Computed values

[ωB97X-D3(BJ)] gaseous TiH3Cl⁺, doublet, rearranged, cation of: chlorotrihydridotitanium: highest Hirshfeld spin population on one H atom = 0.02, Hirshfeld spin population on the Cl atom = -0.02
[ωB97X-D3(BJ)] gaseous SnH3Br⁻, doublet, anion of: bromotrihydridotin: highest Hirshfeld spin population on one H atom = 0.14, Hirshfeld spin population on the Br atom = 0.22
[ωB97X-D3(BJ)] gaseous GaH2F⁺, doublet, rearranged, cation of: fluorodihydridogallium: highest Hirshfeld spin population on one H atom = 0.28, Hirshfeld spin population on the F atom = 0.03
[ωB97X-D3(BJ)] gaseous SnH2F2⁺, doublet, cation of: difluorodihydridotin: highest Hirshfeld spin population on one H atom = 0.70, Hirshfeld spin population on each F atom = 0.04
[ωB97X-D3(BJ)] gaseous BH3(CO)⁻, doublet, anion of: carbonyltrihydridoboron: highest Hirshfeld spin population on one H atom = 0.03, Hirshfeld spin population on the carbonyl ligand = 0.82